DFT results

When the Zr-Zr pair (Zr(Al)–Zr(Al)) in wurtzite AlN (charge -1, spin 1/2, about Cs symmetry, nucleus: Al with 4 N at 1.87 to 1.89 Å, 2.82 Å from the atom with the most spin, mean of 2 alike) is calculated with HSE (remark: the isotropic part lacks core polarization), the smallest-magnitude principal component of A(²⁷Al) is -0.60 MHz, the aluminum-27 A-tensor principal value ranked second by magnitude is -1.21 MHz and the principal ²⁷Al hyperfine coupling of largest magnitude is 4.82 MHz. When Ni on the Al site (Ni(Al)) in alpha-Al2O3 [R-3c] (charge -1, spin 1, about C3 symmetry, nucleus: Al with 6 O at 1.89 to 1.94 Å, 2.62 Å from the atom with the most spin) is calculated with HSE (remark: the isotropic part lacks core polarization), the smallest-magnitude principal component of A(²⁷Al) is 0.52 MHz, the aluminum-27 A-tensor principal value ranked second by magnitude is -2.44 MHz and the principal ²⁷Al hyperfine coupling of largest magnitude is -2.44 MHz.